Calculated properties

The (11-20) surface of InBNP (R3m) (6.8 Å film) was studied in GGA-PBE, where its average nearest-neighbor distance equals 1.761 Å, its slab thickness between the outermost nuclei equals 5.209 Å and its minimum nearest-neighbour distance equals 1.404 Å. A (010)-oriented surface of monoclinic BaPSe$_{3}$ (P2$_{1}$/c) (16.3 Å thick film) was studied in GGA-PBE, where its average nearest-neighbor distance equals 2.438 Å, its slab thickness between the outermost nuclei equals 16.11 Å and its minimum nearest-neighbour distance equals 2.200 Å. A (001)-oriented surface of rocksalt titanium nitride (8.4 Å thick film) was studied in GGA-PBEsol, where its average nearest-neighbor distance equals 2.027 Å, its slab thickness between the outermost nuclei equals 6.387 Å and its minimum nearest-neighbour distance equals 1.955 Å. The (10-10) surface of LiZrTa (P63/mmc) (16.5 Å film) was studied in GGA-PBE, where its average nearest-neighbor distance equals 2.692 Å, its slab thickness between the outermost nuclei equals 16.02 Å and its minimum nearest-neighbour distance equals 2.543 Å. A (101)-oriented surface of tetragonal Ba122 (11.4 Å thick film) was studied in GGA-PBE (remark: doubtful), where its average nearest-neighbor distance equals 2.510 Å, its slab thickness between the outermost nuclei equals 10.26 Å and its minimum nearest-neighbour distance equals 2.266 Å. A (010)-oriented surface of orthorhombic VNb (Cmmm) (13.9 Å thick film) was studied in GGA-PBE, where its average nearest-neighbor distance equals 2.652 Å, its slab thickness between the outermost nuclei equals 11.62 Å and its minimum nearest-neighbour distance equals 2.612 Å. Within GGA-PBEsol, the (110) surface of Hf2CN (P4/mmm) (4.6 Å film) is found to have an average nearest-neighbor distance of 2.193 Å, a slab thickness between the outermost nuclei of 2.364 Å and a minimum nearest-neighbour distance of 2.149 Å. Within PBE+D3(BJ), a sheet of beta-molybdenum ditelluride (thickness 1 layer) is found to have an average nearest-neighbor distance of 2.731 Å, a vertical height h between the lowest and highest atoms of 4.144 Å, a lattice parameter along the a axis of 3.374 Å and a length of lattice vector b of 6.345 Å. The (11-20) surface of MgHgTe2 (R3m) (4.6 Å film) was studied in r²SCAN, where its average nearest-neighbor distance equals 2.738 Å, its slab thickness between the outermost nuclei equals 2.888 Å and its minimum nearest-neighbour distance equals 2.721 Å. A (100)-oriented surface of tetragonal Pd$_{2}$LaSb$_{2}$ (P4/nmm) (9.3 Å thick film) was studied in r²SCAN, where its average nearest-neighbor distance equals 2.732 Å, its slab thickness between the outermost nuclei equals 7.670 Å and its minimum nearest-neighbour distance equals 2.580 Å. Within GGA-PBEsol, a (11$\bar{2}$0)-oriented surface of trigonal AlGaAs$_{2}$ (P3m1) (6.0 Å thick film) is found to have an average nearest-neighbor distance of 2.442 Å, a slab thickness between the outermost nuclei of 4.460 Å and a minimum nearest-neighbour distance of 2.416 Å. A sheet of hexagonal WSTe (P6$_{3}$mc) (5-layer slab) was studied in PBE+D3(BJ), where its average nearest-neighbor distance equals 2.521 Å, its vertical height h between the lowest and highest atoms equals 29.17 Å and its mean interlayer spacing ⟨d⟩ equals 6.441 Å. Within GGA-PBE, a (10$\bar{1}$1)-oriented surface of α-zirconium (9.9 Å thick film) is found to have an average nearest-neighbor distance of 3.067 Å, a slab thickness between the outermost nuclei of 7.537 Å and a minimum nearest-neighbour distance of 3.066 Å. A (101)-oriented surface of tetragonal TlNi$_{2}$S$_{2}$ (I4/mmm) (7.1 Å thick film) was studied in r²SCAN, where its average nearest-neighbor distance equals 2.300 Å, its slab thickness between the outermost nuclei equals 6.264 Å and its minimum nearest-neighbour distance equals 2.093 Å. Within GGA-PBEsol, a (010)-oriented surface of monoclinic TaTiSi$_{4}$ (P2/c) (8.6 Å thick film) is found to have an average nearest-neighbor distance of 2.543 Å, a slab thickness between the outermost nuclei of 6.580 Å and a minimum nearest-neighbour distance of 2.516 Å. A sheet of tetragonal CuSnS$_{2}$ (P4mm) (3-layer slab) was studied in rev-vdW-DF2, where its average nearest-neighbor distance equals 2.423 Å, its vertical height h between the lowest and highest atoms equals 9.682 Å and its mean interlayer spacing ⟨d⟩ equals 3.983 Å. Within GGA-PBEsol, a (11$\bar{2}$0)-oriented surface of rhombohedral Sn$_{2}$SeTe (R$\bar{3}$m) (4.3 Å thick film) is found to have an average nearest-neighbor distance of 2.793 Å, a slab thickness between the outermost nuclei of 2.082 Å and a minimum nearest-neighbour distance of 2.741 Å. The (11-20) surface of CdZnTe2 (R3m) (6.8 Å film) was studied in GGA-PBE, where its average nearest-neighbor distance equals 2.689 Å, its slab thickness between the outermost nuclei equals 5.059 Å and its minimum nearest-neighbour distance equals 2.623 Å. A (11$\bar{2}$0)-oriented surface of trigonal HgMgSe$_{2}$ (P3m1) (6.4 Å thick film) was studied in LDA, where its average nearest-neighbor distance equals 2.527 Å, its slab thickness between the outermost nuclei equals 4.684 Å and its minimum nearest-neighbour distance equals 2.488 Å. A (110)-oriented surface of orthorhombic Pd$_{2}$CoMn (Pmmm) (6.7 Å thick film) was studied in GGA-PBE, where its average nearest-neighbor distance equals 2.610 Å, its slab thickness between the outermost nuclei equals 4.641 Å and its minimum nearest-neighbour distance equals 2.567 Å. Within GGA-PBEsol, a (100)-oriented surface of orthorhombic NbTaN$_{2}$ (Imm2) (8.8 Å thick film) is found to have an average nearest-neighbor distance of 2.138 Å, a slab thickness between the outermost nuclei of 7.186 Å and a minimum nearest-neighbour distance of 2.032 Å. A (001)-oriented surface of orthorhombic BiCdS$_{2}$Cl (Pnma) (18.8 Å thick film) was studied in GGA-PBEsol, where its average nearest-neighbor distance equals 2.575 Å, its slab thickness between the outermost nuclei equals 17.33 Å and its minimum nearest-neighbour distance equals 2.466 Å. Within LDA, a (100)-oriented surface of orthorhombic tetraindium triselenide (Pnnm) (12.1 Å thick film) is found to have an average nearest-neighbor distance of 2.729 Å, a slab thickness between the outermost nuclei of 12.60 Å and a minimum nearest-neighbour distance of 2.600 Å. A (010)-oriented surface of orthorhombic ZrWSi$_{2}$ (Pmc2$_{1}$) (10.0 Å thick film) was studied in r²SCAN, where its average nearest-neighbor distance equals 2.486 Å, its slab thickness between the outermost nuclei equals 8.974 Å and its minimum nearest-neighbour distance equals 2.345 Å.